Computed values

Formula & Theory & Remark & Static dielectric constant \\
\hline
amorphous (ZnO)$_{0.765}$(Ga$_{2}$O$_{3}$)$_{0.191}$(In$_{2}$O$_{3}$)$_{0.043}$ & r2SCAN meta-GGA & a learned potential made the glass & 12.2 \\
amorphous Ge29In20Te51 & r2SCAN meta-GGA & a learned potential made the glass & 26.7 \\
amorphous 48.9HfO$_{2}$·37.5ZrO$_{2}$·13.6Al$_{2}$O$_{3}$ & r2SCAN meta-GGA & a learned potential made the glass & 18.0 \\
amorphous 88.7Ta$_{2}$O$_{5}$·11.3SiO$_{2}$ & r2SCAN meta-GGA & a learned potential made the glass & 16.7 \\
glassy Zn0.52Sn0.48Ox & r2SCAN meta-GGA & a learned potential made the glass & 14.0 \\
amorphous 33.3Al$_{2}$O$_{3}$·66.7SrO & r2SCAN meta-GGA & a learned potential made the glass & 10.7 \\
amorphous As24Ga17Se59 & r2SCAN meta-GGA & a learned potential made the glass & 12.0 \\
amorphous Ga$_{18}$Ge$_{21}$Te$_{61}$ & r2SCAN meta-GGA & a learned potential made the glass & 18.8 \\
amorphous As27Ge22Se42Te9 & r2SCAN meta-GGA & a learned potential made the glass & 12.8 \\
amorphous 60SiO$_{2}$·24SrO·16CaO & r2SCAN meta-GGA & a learned potential made the glass & 7.78 \\
amorphous Zn41Mg30In29 oxide & r2SCAN meta-GGA & a learned potential made the glass & 13.4 \\
amorphous 62.1HfO$_{2}$·21.4Y$_{2}$O$_{3}$·16.6La$_{2}$O$_{3}$ & r2SCAN meta-GGA & a learned potential made the glass & 21.4 \\